{"compound": "Rb2MgCl2Br2", "space_group": "I4/mmm", "method": "HISS", "effective mass of electrons [m_0]": 0.37}
{"compound": "InAg2F5", "space_group": "Immm", "method": "r²SCAN", "effective mass of electrons [m_0]": 0.49}